- [TiCl₂(H₂O)₄]²⁺(aq), S = 0 state in an octahedral environment: B3LYP-D4/C-PCM with no outer waters O-H bond distance (most positive H) 0.975 Å, vibrational ZPE 268.5 kJ/mol, titanium coordination number (CN) 6
- [Co(CO₃)(H₂O)₄](aq), distorted octahedral, quartet, ligand bound by 2 O; ligand, in any protonation state: carbonate: B3LYP-D4/C-PCM with no outer waters O-H bond distance (most positive H) 0.971 Å, vibrational ZPE 297.4 kJ/mol, cobalt coordination number (CN) 6
- [NbOF₃(OH)(H₂O)]⁻ anion in water, distorted octahedral, S = 0: B3LYP-D4/C-PCM with no outer waters O-H bond distance (most positive H) 0.971 Å, vibrational ZPE 118.8 kJ/mol, niobium coordination number (CN) 6
- aqueous [Ge(H2SiO4)(OH)4]²⁻, trigonal bipyramidal, singlet, ligand bound by 1 O, protonated at O ×2; ligand, in any protonation state: silicate: B3LYP-D4/C-PCM with no outer waters O-H bond distance (most positive H) 0.968 Å, vibrational ZPE 241.3 kJ/mol, germanium coordination number (CN) 5
- [Zr(NO₂)(OH)₃(H₂O)₂](aq), distorted octahedral, singlet, ligand bound by 1 O; ligand, in any protonation state: nitrite: B3LYP-D4/C-PCM with no outer waters O-H bond distance (most positive H) 0.971 Å, vibrational ZPE 247.0 kJ/mol, zirconium coordination number (CN) 6
- [La(OH)₄(H₂O)]⁻ anion in water, distorted trigonal bipyramidal, singlet: B3LYP-D4/C-PCM with no outer waters O-H bond distance (most positive H) 0.970 Å, vibrational ZPE 169.6 kJ/mol, lanthanum coordination number (CN) 5
- [MoO₂(C₃H₃O₄)₂(H₂O)](aq), distorted octahedral, singlet, ligand bound by 3 carboxyl O, protonated at carboxyl O ×2; ligand, in any protonation state: malonate: B3LYP-D4/C-PCM with no outer waters O-H bond distance (most positive H) 0.979 Å, vibrational ZPE 433.6 kJ/mol, molybdenum coordination number (CN) 6
- aqueous [MoO2(H2O)4]²⁺, distorted octahedral, singlet: B3LYP-D4/C-PCM with no outer waters O-H bond distance (most positive H) 0.976 Å, vibrational ZPE 278.3 kJ/mol, molybdenum coordination number (CN) 6
- aqueous [MoF4(OH)2]²⁻, octahedral, triplet: B3LYP-D4/C-PCM with no outer waters O-H bond distance (most positive H) 0.971 Å, vibrational ZPE 86.1 kJ/mol, molybdenum coordination number (CN) 6
- [Al(H₂NSO₃)(H₂O)₅]²⁺(aq), octahedral, singlet, ligand bound by 1 sulfuryl O; ligand, in any protonation state: sulfamate: B3LYP-D4/C-PCM with no outer waters O-H bond distance (most positive H) 0.973 Å, vibrational ZPE 447.2 kJ/mol, aluminum coordination number (CN) 6
- aqueous [Ni(C2H3N3)(H2O)5]²⁺, octahedral, triplet, ligand bound by 1 ring N, protonated at ring N; ligand, in any protonation state: 1,2,3-triazole: B3LYP-D4/C-PCM with no outer waters (remark: a structure keeps a stray imaginary mode) O-H bond distance (most positive H) 0.971 Å, vibrational ZPE 488.6 kJ/mol, nickel coordination number (CN) 6
- [Sr(NH₂OH)(H₂O)₇]²⁺(aq), dodecahedral, singlet, ligand bound by 1 amine N, protonated at O on N; ligand, in any protonation state: hydroxylamine: B3LYP-D4/C-PCM with no outer waters O-H bond distance (most positive H) 0.971 Å, vibrational ZPE 539.4 kJ/mol, strontium coordination number (CN) 8
- [Hf(H₂O)₈]⁴⁺ in the aqueous phase, square antiprismatic, spin multiplicity 1: B3LYP-D4/C-PCM with no outer waters O-H bond distance (most positive H) 0.972 Å, vibrational ZPE 524.6 kJ/mol, harmonic vibrational wavenumber of the in-phase Hf–ligand stretch 451 cm-1, hafnium coordination number (CN) 8
- aqueous [MoO2(C2H3O2)(C2H4O2)(OH)(H2O)], distorted octahedral, singlet, ligand bound by 2 carboxyl O, protonated at carboxyl O; ligand, in any protonation state: acetate: B3LYP-D4/C-PCM with no outer waters O-H bond distance (most positive H) 0.972 Å, vibrational ZPE 412.8 kJ/mol, molybdenum coordination number (CN) 6
- aqueous [Ce(SO4)2(OH)(H2O)3]⁻, distorted dodecahedral, singlet, ligand bound by 4 sulfuryl O; ligand, in any protonation state: sulfate: B3LYP-D4/C-PCM with no outer waters O-H bond distance (most positive H) 0.971 Å, vibrational ZPE 305.9 kJ/mol, cerium coordination number (CN) 8
- [Fe(NH₃)(OH)(H₂O)₄]²⁺(aq), octahedral, spin multiplicity 6: B3LYP-D4/C-PCM with no outer waters O-H bond distance (most positive H) 0.972 Å, vibrational ZPE 391.5 kJ/mol, iron coordination number (CN) 6
- C₉H₇NO dissolved in water, singlet, protonated at phenolic O; ligand, in any protonation state: 8-hydroxyquinolinate: B3LYP-D4/C-PCM with no outer waters O-H bond distance (most positive H) 0.980 Å, vibrational ZPE 367.7 kJ/mol
- [Hf(C₃H₂O₄)₂(H₂O)₃](aq), distorted pentagonal bipyramidal, singlet, ligand bound by 4 carboxyl O; ligand, in any protonation state: malonate: B3LYP-D4/C-PCM with no outer waters O-H bond distance (most positive H) 0.972 Å, vibrational ZPE 478.7 kJ/mol, hafnium coordination number (CN) 7
- [Ga(C₃H₂O₄)₂(H₂O)₂]⁻ anion in water, octahedral, singlet, ligand bound by 4 carboxyl O; ligand, in any protonation state: malonate: B3LYP-D4/C-PCM with no outer waters O-H bond distance (most positive H) 0.972 Å, vibrational ZPE 419.3 kJ/mol, gallium coordination number (CN) 6
- [RuF₄(H₂O)₂](aq), spin-1 octahedral complex: B3LYP-D4/C-PCM with no outer waters O-H bond distance (most positive H) 0.975 Å, vibrational ZPE 156.3 kJ/mol, ruthenium coordination number (CN) 6
- [As(OH)₂(H₂O)]⁺(aq), three-coordinate pyramidal, singlet: B3LYP-D4/C-PCM with no outer waters O-H bond distance (most positive H) 0.977 Å, vibrational ZPE 137.6 kJ/mol, arsenic coordination number (CN) 3
- aqueous [NiF2(H2O)4]⁺, octahedral, doublet: B3LYP-D4/C-PCM with no outer waters O-H bond distance (most positive H) 0.974 Å, vibrational ZPE 277.4 kJ/mol, nickel coordination number (CN) 6
- [Ta(C₂H₃O₂)₂(OH)₃](aq), distorted pentagonal bipyramidal, singlet, ligand bound by 4 carboxyl O; ligand, in any protonation state: acetate: B3LYP-D4/C-PCM with no outer waters O-H bond distance (most positive H) 0.968 Å, vibrational ZPE 369.9 kJ/mol, tantalum coordination number (CN) 7
- [Pd(OH)₄]²⁻ anion in water, S = 0 state in square-planar geometry: B3LYP-D4/C-PCM with no outer waters O-H bond distance (most positive H) 0.968 Å, vibrational ZPE 130.3 kJ/mol, harmonic vibrational wavenumber of the in-phase Pd–ligand stretch 468 cm-1, palladium coordination number (CN) 4
- [Si(C₃H₂O₄)(OH)₄]²⁻ anion in water, trigonal bipyramidal, singlet, ligand bound by 1 carboxyl O; ligand, in any protonation state: malonate: B3LYP-D4/C-PCM with no outer waters O-H bond distance (most positive H) 0.968 Å, vibrational ZPE 295.2 kJ/mol, silicon coordination number (CN) 5
- [Ga(C₆H₄O₂)₂(H₂O)]⁻ anion in water, trigonal bipyramidal, singlet, ligand bound by 4 phenolic O; ligand, in any protonation state: catecholate: B3LYP-D4/C-PCM with no outer waters O-H bond distance (most positive H) 0.973 Å, vibrational ZPE 521.8 kJ/mol, gallium coordination number (CN) 5
- [AuCl(H₂O)₃]²⁺(aq), S = 0 state in square-planar geometry: B3LYP-D4/C-PCM with no outer waters O-H bond distance (most positive H) 0.982 Å, vibrational ZPE 206.9 kJ/mol, gold coordination number (CN) 4
- [SnCl(OH)(H₂O)₂](aq), disphenoidal, singlet: B3LYP-D4/C-PCM with no outer waters O-H bond distance (most positive H) 0.972 Å, vibrational ZPE 157.4 kJ/mol, tin coordination number (CN) 4
- [InBr(H₂O)₅]²⁺(aq), S = 0 state in an octahedral environment: B3LYP-D4/C-PCM with no outer waters O-H bond distance (most positive H) 0.974 Å, vibrational ZPE 327.6 kJ/mol, indium coordination number (CN) 6
- aqueous [Ga(CH4N2S)(H2O)5]³⁺, octahedral, singlet, ligand bound by 1 S; ligand, in any protonation state: thiourea: B3LYP-D4/C-PCM with no outer waters O-H bond distance (most positive H) 0.975 Å, vibrational ZPE 499.9 kJ/mol, gallium coordination number (CN) 6
- aqueous [Zr(C4H4O6)(H2O)6]²⁺, square antiprismatic, singlet, ligand bound by 1 alcohol O and 1 carboxyl O, protonated at alcohol O and carboxyl O; ligand, in any protonation state: L-tartrate: B3LYP-D4/C-PCM with no outer waters O-H bond distance (most positive H) 0.972 Å, vibrational ZPE 636.8 kJ/mol, zirconium coordination number (CN) 8
- [PbF₂(OH)]⁻ anion in water, three-coordinate pyramidal, singlet: B3LYP-D4/C-PCM with no outer waters O-H bond distance (most positive H) 0.970 Å, vibrational ZPE 35.4 kJ/mol, lead coordination number (CN) 3